Simulation summary

extra O atom at an interstitial site near the amorphous HfO2/amorphous SiO2 interface, 2.1 Å from interface 2 in the amorphous HfO2 layer, with 1 Hf and 1 Si nearest neighbors at charge 0 versus 2 Hf and 1 Si at charge -2 by DFT-HSE06 (remark: one site in one model; its depth differs with its charge) -> net spin polarization N↑ − N↓ in charge state -1 1 Bohr magnetons, shortest bond length of the O atom, to Si, charge state -1 1.610 Å, intrinsic atomic orbital (IAO) partial charge of O in charge state -1 -0.85 e, highest Hirshfeld atomic spin density, on O, q = -1 0.65 Bohr magnetons
one B atom on free-standing monolayer h-BN with a four-atom hole (one N and its three neighbours) whose 6 rim atoms are replaced by O, saddle-point configuration for penetration by HSE06-D3(BJ) on r2SCAN+rVV10 geometries (remark: the top is that of leaving the landing site, not of the opening itself; changing places with one of the sheet's atoms may be far easier) -> net magnetic moment 1 Bohr magnetons, theoretical HOMO–LUMO gap at the Γ point in a periodic sheet of 68 atoms 1.91 eV
V_O–2H complex near the Al2O3/GaN(0001) interface, depth 0.8 Å in a-Al2O3 from interface 1 with the Ga face (0001) of GaN by DFT-HSE06 (remark: one site in one model; the passivant doesn't stay bonded at the defect) -> net spin polarization N↑ − N↓ in charge state +4 0.00 Bohr magnetons
W substituting for Zn, with H added, near the a-HfO2/a-InGaZn4O7 interface, d_int = 2.7 Å (in a-InGaZn4O7, from interface #1) by DFT-HSE06 (remark: one site in one model) -> net spin polarization N↑ − N↓ in charge state +2 1 Bohr magnetons, highest Hirshfeld atomic spin density, on W, q = +2 0.79 Bohr magnetons
a Si vacancy near the interface of SiO2 on relaxed Si0.5Ge0.5(001), 1.8 Å into the Si0.5Ge0.5 from interface 2, at a site bonded to 1 Ge + 1 O + 2 Si by DFT-HSE06 (remark: one site in one model; the defect moves or rebonds away from this site) -> net spin polarization N↑ − N↓ in charge state +2 0.00 Bohr magnetons, shortest distance between neighbouring atoms across the vacancy, O-Si, charge state +2 1.67 Å
Ti on Si's site near the interface of pseudomorphic Si0.75Ge0.25 on Si(001), Si side of interface 1, 2.0 Å in, site bound to 4 Si by DFT-HSE06 (remark: one site in one model) -> net spin polarization N↑ − N↓ in charge state 0 0.00 Bohr magnetons, shortest bond length of the Ti atom, to Si, charge state 0 2.498 Å, intrinsic atomic orbital (IAO) partial charge of Ti in charge state 0 0.95 e
interstitial H close to the interface of Al2O3 on the As-terminated (001) surface of GaAs, defect 1.0 Å deep in GaAs from its bottom As-terminated (001) face (interface 2, with Al2O3), +1 state bonded to 1 As, -1 state to 1 As by DFT-HSE06 (remark: one site in one model) -> net spin polarization N↑ − N↓ in charge state -1 0.00 Bohr magnetons, shortest bond length of the H atom, to As, charge state -1 1.547 Å, intrinsic atomic orbital (IAO) partial charge of H in charge state -1 -0.01 e
an N vacancy near the interface of Si3N4 on the polar faces of GaN, 1.8 Å into the amorphous Si3N4 from interface 2, the N face, (000-1), of GaN against Si3N4, at a site bonded to 3 Si by DFT-HSE06 (remark: one site in one model) -> net spin polarization N↑ − N↓ in charge state +2 1 Bohr magnetons, d_min(Si–Si) across the vacancy, q = +2 4.34 Å, highest Hirshfeld atomic spin density, on Si, q = +2 0.61 Bohr magnetons
an As dangling bond (backed by one As, one Ga and one In) with O in place of the As near the interface of Al2O3 on As-terminated In0.5Ga0.5As(001), 1.3 Å into the In0.5Ga0.5As from interface 2, the lower As-terminated (001) face of In0.5Ga0.5As against Al2O3 by DFT-HSE06 (remark: one site in one model; the defect moves or rebonds away from this site) -> net spin polarization N↑ − N↓ in charge state -2 0.00 Bohr magnetons, shortest bond length of the O atom, to Ga, charge state -2 1.764 Å, intrinsic atomic orbital (IAO) partial charge of O in charge state -2 -0.82 e
germanium vacancy close to the Ge(001)/HfO2 interface, HfO2/Ge(001) interface 1 at the upper face of the Ge, 1.8 Å deep in Ge, site with Ge coordination number 4 by DFT-HSE06 (remark: one site in one model) -> net spin polarization N↑ − N↓ in charge state 0 0.00 Bohr magnetons, d_min(Ge–Ge) across the vacancy, q = 0 3.13 Å, highest Hirshfeld atomic spin density, on Ge, q = 0 0.34 Bohr magnetons
interstitial C defect in the near-interface region of a SiO2/4H-SiC(11-20) stack, 0.7 Å into the amorphous SiO2 from interface 2, bonded to 1 C + 1 O at charge +2, bonded to 1 C + 1 O + 1 Si at charge -2 by DFT-HSE06 (remark: one site in one model) -> net spin polarization N↑ − N↓ in charge state 0 0.00 Bohr magnetons, shortest bond length of the C atom, to O, charge state 0 1.209 Å, intrinsic atomic orbital (IAO) partial charge of C in charge state 0 0.11 e
O vacancy near the interface of SiO2 on Si3N4 (model 2), a-SiO2 side, 0.6 Å from interface 1, site with 2 Si nearest neighbors by DFT-HSE06 (remark: one site in one model) -> net spin polarization N↑ − N↓ in charge state -2 0.00 Bohr magnetons, d_min(Si–Si) across the vacancy, q = -2 2.79 Å
In on Hf's site near the interface of amorphous HfO2 on amorphous InGaZnO4, 5.7 Å into the amorphous HfO2 from interface 1, at a site bonded to 7 O by DFT-HSE06 (remark: one site in one model) -> net spin polarization N↑ − N↓ in charge state -1 0.00 Bohr magnetons, shortest bond length of the In atom, to O, charge state -1 2.052 Å, intrinsic atomic orbital (IAO) partial charge of In in charge state -1 1.14 e
N on O's site near the interface of amorphous SiO2 on amorphous InGaZnO4, 0.3 Å into the amorphous SiO2 from interface 1, at a site bonded to 1 In + 1 Si + 1 Zn by DFT-HSE06 (remark: one site in one model) -> net spin polarization N↑ − N↓ in charge state +2 1 Bohr magnetons, shortest bond length of the N atom, to O, charge state +2 1.306 Å, intrinsic atomic orbital (IAO) partial charge of N in charge state +2 -0.50 e, highest Hirshfeld atomic spin density, on O, q = +2 0.46 Bohr magnetons
vacancy of Pt beside an adatom of H in free-standing monolayer 1T-PtSe2 by DFT-HSE06 (remark: the same atoms are lower as another defect; such sites, shapes and spins missed their lab check) -> total spin moment, charge state -1 0.0 Bohr magnetons, separation between the H atom and its closest neighbour, Se, for q = -1 1.48 Å, elevation of the hydrogen atom above the sheet's outer plane of atoms with charge -1 1.11 Å, Bader charge of the H atom in charge state -1 -0.10 e, total spin moment, charge state -2 1 Bohr magnetons, separation between the H atom and its closest neighbour, Se, for q = -2 1.48 Å